Formula	Symmetry	System	Functional	Remark	Result
4H-silicon carbide	#186	vacancy-S pair (V_{Si}–S_{C}), 4H polytype, charge -1, spin 1/2, on the hexagonal site of C and the quasi-cubic site of Si, about C1 symmetry, nucleus: C with 4 Si at 1.87 to 1.91 Å, 2.91 Å from the atom with the most spin	r²SCAN on HSE06 geometries	-	integrated spin magnetization in the atom's Voronoi volume 0.045 electrons
baddeleyite-type hafnia	-	Si-Nb pair (Si_{Hf}–Nb_{Hf}), charge -1, spin 1, about C1 symmetry, nucleus: Hf with 7 O at 2.04 to 2.27 Å, 3.3 Å from the atom with the most spin	HSE06	-	integrated spin magnetization in the atom's Voronoi volume 0.004 electrons; d-orbital spin population in the atom's PAW sphere 0.003 electrons
monoclinic zirconium dioxide	#14	N-Cl pair (N_{O}–Cl_{O}), charge -1, spin 1/2, on the O site with 4 Zr at a mean 2.21 Å and the O site with 3 Zr at a mean 2.09 Å, about C1 symmetry, nucleus: Zr with 7 O at 2.04 to 2.31 Å, 3.27 Å from the atom with the most spin	DD-PBE0 on HSE06 geometries	-	integrated spin magnetization in the atom's Voronoi volume 0.021 electrons
c-silicon	-	Li-Zn pair (Li_{i}–Zn_{Si}), charge 0, spin 1/2, about C1 symmetry, nucleus: Si with 4 Si at 2.36 to 2.37 Å, 3.82 Å from the atom with the most spin	DD-PBE0 on HSE06 geometries	probably depends on the cell's size	integrated spin magnetization in the atom's Voronoi volume 0.029 electrons
low quartz (silicon dioxide)	-	Sn-Al pair (Sn_{Si}–Al_{Si}), charge +1, spin 1, about C1 symmetry, nucleus: Si with 4 O at 1.59 to 1.68 Å, 4.39 Å from the atom with the most spin	DD-PBE0 on HSE06 geometries	HSE06, which gave the structure, may spread the hole too far	integrated spin magnetization in the atom's Voronoi volume -0.013 electrons
sinoite (disilicon dinitride oxide)	-	Ni atom occupying a Si lattice site (Ni_{Si}), charge -2, spin 1, about C1 symmetry, nucleus: Ni with 1 O at 1.88 Å and 3 N at 1.93 to 1.96 Å, part of the defect and with the most spin	HSE06	-	integrated spin magnetization in the atom's Voronoi volume 1.736 electrons; l = 0 projected spin population in the atom's PAW sphere 0.007 electrons; p-projected spin magnetization within the atom's PAW sphere 0.024 electrons; d-orbital spin population in the atom's PAW sphere 1.640 electrons
beta-Si3N4	P63/m	B on Si's site next to Ti on Si's site, charge 0, spin 1/2, about Cs symmetry, nucleus: Si with 4 N at 1.70 to 1.78 Å, 1.78 Å from the atom with the most spin	DD-PBE0 on HSE06 geometries	-	integrated spin magnetization in the atom's Voronoi volume 0.005 electrons
HfSiO4	I41/amd	Ti on Hf's site next to Y on Hf's site, charge 0, spin 1/2, about C1 symmetry, nucleus: Si with 4 O at 1.61 to 1.67 Å, 3.22 Å from the atom with the most spin	r²SCAN on HSE06 geometries	-	integrated spin magnetization in the atom's Voronoi volume -0.004 electrons